crystal, symmetry, system, functional, remark, result
reaction Rh(cod)(Cp)* → Rh(Cp)* + cod* on Rh(211) precovered with 1.1 (Cp) per nm², -, "1.78 nm² cell, cod: 1,5-cyclooctadiene", harmonic transition-state theory on rev-vdW-DF2, "this method missed its lab check on clean surfaces' barriers; DFT didn't follow the whole path; may be too fast, as any rise to the separated fragments isn't counted", "log10(reaction probability per collision from the gas) at 300 °C, site blocking by the layer ignored 0.0"
θ-Al2O3, C2/m, "Hf on Al's site next to Si on Al's site, in its lowest form at each charge", r2SCAN, not checked against measurements, "E(−1/−2) - E_VBM 5.51 eV; d(ET − EV)/dp, -1/-2 level 11 meV/GPa; d[EC − ε(-1/-2)]/dP 33 meV/GPa"
TaSi2 (tantalum disilicide), P6222, "substrate-free layer, 1.13 nm thick, parallel to the (10-11) plane, atomic layers: 29, termination: Si on both faces, as-cut spacing to next Si layer: 0.67 Å", r2SCAN, -, relaxed interlayer distance between layers 1 and 2 from the top 0.034 angstrom; relaxed interlayer distance between layers 2 and 3 from the top 0.622 angstrom; relaxed interlayer distance between layers 3 and 4 from the top 0.395 angstrom
amorphous InZnO_x (In/Zn = 1/1), -, "O atom (neighbours Zn at 2.02 Å (which has 4 O), In at 2.12 Å (5 O), In at 2.16 Å (5 O), Zn at 2.26 Å (4 O); 1.61 Å from the defect) at an O vacancy (charge +2; the missing O was bonded to 2 In and 2 Zn; nearest metals Zn at 2.1 Å, Zn at 2.2 Å, In at 2.3 Å, In at 2.8 Å and In at 3.3 Å)", r²SCAN with half a core hole, such values missed their lab check; a learned potential made the glass, "O K-edge XANES onset shift (same atom, with defect minus without) 0.02 eV; shift in the center of gravity of the O K-edge absorption relative to the same atom without the defect -0.37 eV"
reaction Co(tmeda)Cl* → CoCl* + tmeda* on Co/Si-terminated CoSi(100) precovered with 15.4 Si per nm², -, "1.56 nm² cell, tmeda: tetramethylethylenediamine", rev-vdW-DF2, "this method missed its lab check on clean surfaces' barriers; the saddle has no imaginary mode on a rigid slab; the surface itself rearranges; the layer is metastable; a lower path, on which other bonds change too, may exist; the clean surface was searched harder than the layer; DFT didn't follow the whole path; the saddle is mainly another motion than the bond's breaking; it binds differently on the clean surface; the clean surface's cell may differ in width", difference in gas-referenced transition-state energy between the covered and clean surfaces (covered − clean) 0.80 eV
gaseous GaCpMe2⁻, -, "doublet, anion of: (cyclopentadienyl)dimethylgallium", ωB97X-D3(BJ), -, Hirshfeld atomic charge of Ga 0.15 e; net Hirshfeld charge on the C₅H₅ ligand -0.56 e; lowest Hirshfeld charge on a single methyl ligand -0.31 e; maximum Hirshfeld charge on a single methyl ligand -0.29 e; Hirshfeld spin population ρ_spin(Ga) 0.68; sum of Hirshfeld atomic spin populations over the Cp ligand 0.12
reaction Al(N(CH3)2)3* → Al(N(CH3)2)2* + N(CH3)2* on Al/Sc-terminated Al3Sc(111) precovered with 2.0 Me-amd per nm², -, "2.03 nm² cell, Me-amd: N,N'-dimethylacetamidinate", rev-vdW-DF2, this method missed its lab check on clean surfaces' barriers, activation barrier relative to the adsorbed reactant 0.69 eV; transition-state energy referenced to the vapor-phase reactant -0.87 eV; difference in gas-referenced transition-state energy between the covered and clean surfaces (covered − clean) 0.67 eV
Al1 C1 Ta2, P63/mmc, Fe_{Ta}, optB86b-vdW on r²SCAN geometries, not checked against measurements, heat of solution of iron (references: bulk Fe and bulk Ta) 1.89 eV
diamond cubic silicon, -, "(As_{Si} + S_{Si}) complex, charge 0, spin 1/2, about Cs symmetry, nucleus: Si with 1 S at 2.28 Å and 3 Si at 2.33 to 2.36 Å, 3.95 Å from the atom with the most spin", HSE06, the cell is far too small for this state; the isotropic part lacks core polarization, ²⁹Si isotropic hyperfine coupling constant -23.4 MHz; b(²⁹Si) (A∥ = a + 2b) -7.79 MHz
amorphous InGaO_x (In/Ga = 1/1), -, "O atom (neighbours Ga at 1.90 Å (which has 4 O), Ga at 1.94 Å (4 O), Ga at 2.03 Å (6 O), In at 2.38 Å (6 O); 3.9 Å from the defect) at an O vacancy (charge +2; the missing O was bonded to 3 Ga; nearest metals Ga at 2.2 Å, Ga at 2.2 Å, Ga at 2.8 Å, Ga at 2.9 Å and Ga at 3.5 Å)", LAK ΔSCF on r²SCAN geometries, "not checked against measurements; a learned potential made the glass; without the cell's charged background, about 0.2 eV higher per unit of positive charge", O 1s XPS binding energy shift vs. the mean over O atoms in the defect-free film 1.14 eV
amorphous In-Zn oxide (In:Zn = 2:1), -, "O atom (bonded to 2 In and 2 Zn at 1.93 to 2.32 Å), defect-free, quenched sample 7", r2SCAN, such values missed their lab check; a learned potential made the glass, ¹⁷O C_Q -3.41 MHz; quadrupolar asymmetry 0.48
the reaction WOF4* + Si(CH3)3* → WOF3* + SiF(CH3)3* on W(110), -, -, harmonic transition-state theory on rev-vdW-DF2, "this method missed its lab check on barriers; the path may rise further; only an estimate, as no saddle converged; further bonds break past the saddle", "log10 of the site-normalized backward rate constant in s⁻¹ at unit coverages, 300 °C -0.7"
an O vacancy near the interface of amorphous SiO2 on β-Ga2O3(-201), -, "2.9 Å into the β-Ga2O3 from interface 1, at a site bonded to 4 Ga", HSE06, one site in one model, "net spin magnetic moment in charge state +1 1 Bohr magnetons; smallest Ga-Ga interatomic distance across the vacant site (charge state +1) 3.29 angstrom; largest Hirshfeld-projected spin on any one atom, an Ga atom, charge state +1 0.39 Bohr magnetons"
CH3CC/Ni2Al3(10-11) (Al-terminated), -, -, optB88-vdW//rev-vdW-DF2, the same calculation in rev-vdW-DF2 missed its lab check, "E_f (vs. CH4(g), H2(g)) 2.98 eV"
(V_N + O) near the interface of polar-oriented GaN with overlying Si3N4, -, "6.0 Å from the Si3N4/N-face GaN(000-1) interface (interface 2), on the GaN side", r2SCAN, one site in one model; not checked against measurements, "binding energy Eb referenced to an isolated O atom, positive for a bound state, with the defect charge unchanged at +1 8.17 eV; oxygen binding energy referenced to the free atom (Fermi energy at the GaN valence-band maximum, positive if favourable) 8.17 eV; O removal energy referenced to the free atom at EF = (Ec + Ev)/2 of GaN (positive if bound) 8.17 eV; binding energy with respect to free atomic oxygen for a Fermi level at the GaN conduction-band edge (positive means favourable) 8.17 eV"
silicon monovacancy near the interface of SiO2 with the (111) face of silicon, -, "1.5 Å past interface 2 into silicon, position bonded to 4 Si, electron chemical potential at the Si VBM, atomic chemical potential from Si", HSE06, one site in one model; includes a wider rearrangement of the stack; the carrier is trapped on other atoms nearby; not checked against measurements, formation energy of the defect with charge q = -1 4.55 eV